Simulation summary

* Ti-Zn compound TiZn2 (P6_3/mmc), -0.5% uniaxial strain parallel to [11-20]: TPSS magnetization M 0.42 μ_B/atom
* Fe (I4/mmm), +1.6% uniaxial strain along [100]: PBE magnetization M 0.00 μ_B/atom [experiment: Fe (bct, I4/mmm): saturation moment per atom 2.2 μB (40 K, 0.8 nm film on MgO(001), Au capped, polarised neutron reflection)]
* thiospinel FeCr2S4, biaxial ε_∥ = -1%, (001) plane: PBE (remark: not the ground state) magnetization M 1.38 μ_B/atom [experiment: unstrained FeCr2S4 (spinel, Fd-3m): saturation moment per atom 0.227 μB]
* B2 ErZn, +1% uniaxial strain parallel to [110]: PBEsol magnetization M 1.19 μ_B/atom
* VFe3N (P4/mmm), -1% biaxial strain in the (110) plane: r2SCAN (remark: doubtful) magnetization M 1.16 μ_B/atom
* MgNi3CuP10 (magnesium nickel copper phosphide) (R3m): PBE magnetization M 0.00 μ_B/atom
* SrPbRu2O6 (strontium lead ruthenium oxide) (I-42m), biaxial ε_∥ = -2%, (110) plane: PBEsol magnetization M 0.23 μ_B/atom
* VWS2Se2 (P3m1), in the TaWS2Se2 lattice: PBE+D3(BJ) magnetization M 0.14 μ_B/atom